compound, system, method, minimum Nb–O interatomic distance in charge state -1 [Å], "Nb off-site displacement, q = -1 [Å]"
yttrium aluminum garnet (Y₃Al₅O₁₂), point defect Nb_Y, DD-RSH-CAM, 2.33, 0.00